First-principles data

With PBEsol, we obtain for HfB [P2₁/m, #11] a N(E) within ~0.4 eV of E_F of 0.538 states/eV per atom.
Calculations on CdSnBi2 [I-42d] with SCAN yield a N(E) within ~0.4 eV of E_F of 0.176 states/eV per atom.
Calculations on Co₄MnNi₃B₄ [Amm2, #38] with HSE06 yield a N(E) within ~0.4 eV of E_F of 0.214 states/eV per atom, a spin polarisation of the electronic states near the Fermi level of -20.94 %, a maximum site-projected spin moment of 3.622 μ_B and an enthalpy of mixing ΔH_mix from the Fmmm end members CoNiB and CoMnB of -54.09 meV/atom.
Calculations on D022 NbAl₃ with MS2 yield a N(E) within ~0.4 eV of E_F of 0.169 states/eV per atom.
Calculations on CaFeCoSi₂ [I4̄m2, #119] with BEEF-vdW yield a N(E) within ~0.4 eV of E_F of 0.668 states/eV per atom, a highest zone-center phonon frequency of the computed cell of 405.5 cm^-1 and an enthalpy of mixing ΔH_mix from the I4/mmm end members CaFe₂Si₂ and CaCo₂Si₂ of -7.775 meV/atom.
With TM, we obtain for rutile IrO₂ a N(E) within ~0.4 eV of E_F of 0.488 states/eV per atom.
Calculations on La₂Sc₄In₃Ga₃ [I4/mmm, #139] with PBEsol yield a N(E) within ~0.4 eV of E_F of 0.682 states/eV per atom, a Hill shear modulus of 29.69 GPa, a Young's modulus (Voigt–Reuss–Hill average) of 77.86 GPa, a highest zone-center phonon frequency of the computed cell of 236.5 cm^-1, an enthalpy of mixing ΔH_mix from the P4/mmm end members LaSc₂In₃ and LaSc₂Ga₃ of 28.82 meV/atom and a Hill-averaged Poisson ratio of 0.311.
Calculations on BaGaSi [P6̄m2, #187] with HSE06 yield a N(E) within ~0.4 eV of E_F of 0.371 states/eV per atom.
Calculations on K3CrMo2O6 [C2/m] with vdW-DF-C09 (remark: not the ground state) yield a N(E) within ~0.4 eV of E_F of 0.222 states/eV per atom, a spin polarisation of the electronic states near the Fermi level of 4.59 % and a maximum site-projected spin moment of 2.519 μ_B.
With r2SCAN, we obtain for Ti₈NbVCo₂ [I4/mmm, #139] (+1% biaxial strain in the (001) plane) a N(E) within ~0.4 eV of E_F of 1.485 states/eV per atom.
With optB88-vdW, we obtain for MnWB₄ [Immm, #71] a N(E) within ~0.4 eV of E_F of 0.499 states/eV per atom, a spin polarisation of the electronic states near the Fermi level of 12.28 % and a maximum site-projected spin moment of 2.684 μ_B.
Calculations on Lu₂ZnIn [I4/mmm, #139] with BEEF-vdW yield a N(E) within ~0.4 eV of E_F of 0.652 states/eV per atom.
With OFR2, we obtain for hexagonal VB₂ a N(E) within ~0.4 eV of E_F of 0.389 states/eV per atom, an orientationally averaged unscreened plasma frequency of 6.032 eV, an ω_p (basal plane) of 5.703 eV, an ω_p ∥ c of 6.640 eV, a ρ × λ (directional average) of 7.233 10⁻¹⁶ Ω m² and a bulk resistivity × MFP, basal plane of 7.869 10⁻¹⁶ Ω m².
Calculations on MgGd3O [R-3m] with HISS yield a N(E) within ~0.4 eV of E_F of 0.613 states/eV per atom and a maximum site-projected spin moment of 7.116 μ_B.
Calculations on Ca₄YScSe₆ [C2/m, #12] with HSE06 yield a N(E) within ~0.4 eV of E_F of 0.306 states/eV per atom, a highest zone-center phonon frequency of the computed cell of 229.4 cm^-1 and an enthalpy of mixing ΔH_mix from the Immm end members Ca₂ScSe₃ and Ca₂YSe₃ of 1.048 meV/atom.
Calculations on Hf₃Au₆Zn₂Ga [Immm, #71] with r2SCAN yield a N(E) within ~0.4 eV of E_F of 0.309 states/eV per atom.
With HSE06, we obtain for AgNiAu₃Sn [R3m, #160] a N(E) within ~0.4 eV of E_F of 0.360 states/eV per atom and a highest zone-center phonon frequency of the computed cell of 254.0 cm^-1.
Calculations on 1T-PdS₂ with rVV10 yield a N(E) within ~0.4 eV of E_F of 0.355 states/eV per atom.
With HISS+SOC, we obtain for Sr₂CaIn₃Bi₆ [C2/m, #12] (+4.5% shear strain between [001] and [010]) a N(E) within ~0.4 eV of E_F of 0.414 states/eV per atom, a strain energy of 1.784 meV/atom and a τ of 0.439 GPa.
Calculations on CuAl2-type Ta₂Ni [I4/mcm, #140] with HISS yield a N(E) within ~0.4 eV of E_F of 0.634 states/eV per atom.
Calculations on ZrNb₂Mo [Cmmm, #65] with rev-vdW-DF2 yield a N(E) within ~0.4 eV of E_F of 1.122 states/eV per atom.
Calculations on Zr4C3P [Pm-3m] with r2SCAN yield a N(E) within ~0.4 eV of E_F of 0.213 states/eV per atom, a Hill shear modulus of 144.7 GPa, a Young's modulus (Voigt–Reuss–Hill average) of 349.4 GPa, a highest zone-center phonon frequency of the computed cell of 495.7 cm^-1, an enthalpy of mixing ΔH_mix from the Fm3̄m end members ZrC and ZrP of 200.6 meV/atom and a Hill-averaged Poisson ratio of 0.207.
With rev-vdW-DF2, we obtain for In₄Pb [C2/m, #12] a N(E) within ~0.4 eV of E_F of 0.466 states/eV per atom.
With r2SCAN+D3(BJ)-ATM, we obtain for BaPt₅ [P6/mmm, #191] a N(E) within ~0.4 eV of E_F of 0.637 states/eV per atom.